First-principles data

formula & system & theory & remark & Si incorporation energy with uptake of α-cristobalite SiO2 and release of monoclinic HfO₂ [eV per Si] & dopant-induced shift in the vacuum-level step ΔE_vac (dopant side minus far side) [eV] \\
\hline
free-standing (101) slab of tetragonal (P42/nmc) Hf₀.₅Zr₀.₅O₂ with 6 cation layers & indexed on a 3.6 × 3.6 × 5.2 Å cell, Hf and Zr in alternate planes, bare, doped with 1 Si for Hf per 45 Å² cell, dopants in the outermost cation layer & r²SCAN+rVV10 & not checked against measurements; the doped film is only metastable & 0.657 & 0.88 \\